{"compound": "defect zinc-blende Si3P4", "system": "+1.5% isotropic strain within the (110) plane", "method": "PBEsol on HSE06 bands + SOC", "electron mobility at 300 K (normal to the strained plane) [cm²/(V s)]": 192.8, "hole mobility at 300 K (mean over directions) [cm²/(V s)]": 271.2, "hole mobility at 300 K (in the strained plane, on average) [cm²/(V s)]": 142.6, "hole mobility at 300 K (normal to the strained plane) [cm²/(V s)]": 528.5}
{"compound": "AlBN2", "space_group": "Pm", "system": "-0.75% biaxial strain in the (100) plane", "method": "PBEsol on HSE06 bands + SOC", "remark": "doubtful", "electron mobility at 300 K (normal to the strained plane) [cm²/(V s)]": 94.24}
{"compound": "CuPt-ordered GaP0.5As0.5", "system": "+0.5% isotropic strain within the (0001) plane", "method": "PBEsol on HSE06 bands + SOC", "remark": "doubtful", "electron mobility at 300 K (normal to the strained plane) [cm²/(V s)]": 1133, "hole mobility at 300 K (normal to the strained plane) [cm²/(V s)]": 181.8, "measured": "GaP0.5As0.5 (alloy, F-43m): electron mobility 250 cm²/(V s) (single crystal, film, 1.5e+17 carriers per cm³, 300 K, epitaxial, n-type, Se, Te or Sn doped)"}
{"compound": "2H-Si0.5Ge0.5", "system": "-1.2% isotropic strain within the (0001) plane", "method": "PBEsol on HSE06 bands + SOC", "electron mobility at 300 K (normal to the strained plane) [cm²/(V s)]": 479.9}